{"compound": "Be2SnGe2As2Te", "space_group": "P-4m2", "method": "r2SCAN+rVV10", "formation energy [eV/atom]": -0.17}
{"compound": "W9CsN12", "space_group": "No. 189", "method": "r²SCAN", "formation energy [eV/atom]": -0.41}
{"compound": "Ta3HgCaTl3O14", "space_group": "No. 15", "method": "r2SCAN+rVV10", "formation energy [eV/atom]": -2.19}
{"compound": "ReCu2Cl6", "space_group": "No. 15", "method": "r²SCAN", "formation energy [eV/atom]": -0.75}
{"compound": "InZn2AgS4", "space_group": "No. 31", "method": "HSE06", "formation energy [eV/atom]": -0.75}
{"compound": "Ge4Ir4O5", "space_group": "No. 2", "method": "r²SCAN", "formation energy [eV/atom]": -0.83}
{"compound": "ZrSeS", "space_group": "No. 162", "method": "r2SCAN+rVV10", "formation energy [eV/atom]": -1.68}
{"compound": "ScNiBN", "space_group": "P4/nmm", "method": "r²SCAN", "formation energy [eV/atom]": -1.22}
{"compound": "ScCrO3", "space_group": "Pnma", "method": "r2SCAN+U", "formation energy [eV/atom]": -3.14}
{"compound": "AlGaMo", "space_group": "No. 63", "method": "r2SCAN+rVV10", "formation energy [eV/atom]": -0.25}
{"compound": "B2SeS", "space_group": "No. 160", "method": "HSE06+D3", "formation energy [eV/atom]": -0.34}
{"compound": "Hf2Ca3O7", "space_group": "No. 36", "method": "r²SCAN", "formation energy [eV/atom]": -3.58}
{"compound": "Ca6La14BeSn7O42", "space_group": "R3", "method": "r²SCAN", "formation energy [eV/atom]": -3.06}
{"compound": "Rh4SbAs3", "space_group": "No. 6", "method": "r2SCAN+rVV10", "formation energy [eV/atom]": -0.52}
{"compound": "RbNb5O13", "space_group": "P2/c", "method": "r²SCAN", "formation energy [eV/atom]": -2.85}
{"compound": "Sn2Sc2Mg2O9", "space_group": "No. 60", "method": "HSE06", "formation energy [eV/atom]": -2.61}
{"compound": "Ir4Sc5Si10", "space_group": "No. 127", "method": "r²SCAN", "formation energy [eV/atom]": -0.90}
{"compound": "Au2Pt6YNaB2", "space_group": "No. 191", "method": "r²SCAN", "formation energy [eV/atom]": -0.65}
{"compound": "Ga2Os3As5", "space_group": "No. 217", "method": "r²SCAN", "formation energy [eV/atom]": -0.16}
{"compound": "V-phase AlSc2Si2", "method": "r²SCAN", "formation energy [eV/atom]": -0.74}
{"compound": "Sr7Ag2O12", "space_group": "R32", "method": "r²SCAN", "formation energy [eV/atom]": -2.02}
{"compound": "Mg3FeGeO6", "space_group": "C2", "method": "HSE06", "formation energy [eV/atom]": -2.24}
{"compound": "Re3LaO12", "space_group": "No. 176", "method": "r2SCAN+rVV10", "formation energy [eV/atom]": -2.15}
{"compound": "W2Sc5O12", "space_group": "No. 12", "method": "PBE0", "formation energy [eV/atom]": -3.12}